DFT results

DFT (PBEsol) gives MnCoS2 in R-3m a ΔHf of -0.3 eV per atom. RPBE predicts that kagome LuMn6Sn6 in P6/mmm (remark: doubtful: it includes the strain energy of another functional's geometry) has a ΔHf of -0.1 eV per atom. DFT (PBEsol) gives MnCoGa2 in P4/mmm a ΔHf of -0.2 eV per atom. WC predicts that Ca4PBiO in I4mm (remark: doubtful: it includes the strain energy of another functional's geometry) has a ΔHf of -1.6 eV per atom.